Q: What does GGA-PBE give for As_O (next to 1 Hf and 2 Ru) in orthorhombic hafnium ruthenium iridium oxide (HfRu2IrO8) (Immm) (1 in 16)?
A: The density of states within about 0.4 eV of the Fermi level is 0.519 states/eV per atom.

Q: What does GGA-PBE give for the (110) surface of Heusler SnFe2Ti (6.3 Å film) (remark: doubtful)?
A: The work function is 4.37 eV.